Simulation summary

[r2SCAN meta-GGA] AsGa (F-43m), H_i at the Ga core of the Lomer edge dislocation, Burgers vector 1/2⟨110⟩, line along ⟨110⟩, glide plane (001), core structure: 5/7 ring, one defect per 16.0 Å of line (remark: the crystal between the cell's cores is strongly sheared): nearest-neighbor distance of H at the dislocation core, charge state +1 = 1.70 angstrom, Löwdin charge on H at the dislocation core in charge state +1 = -0.09 e, distance r from the core center, most stable site, charge state +1 = 1.1 angstrom, ΔV/V (Voronoi) of its most favorable site in the clean core (q = +1) = -0.5 %